DFT results

Compound	Functional	Remark	Reaction energy E$_{rxn}$, non-interacting separate adsorbates [eV]
splitting of CH$_{3}$CH(CH$_{3}$)NCHCNC(CH$_{2}$)CH$_{3}$* into CH$_{3}$CH(CH$_{3}$)NCHC* and CH$_{3}$C(CH$_{2}$)N* on the NiSi$_{2}$(111) surface with silicon as the outermost layer	r²SCAN+rVV10//rev-vdW-DF2	not checked against measurements	0.01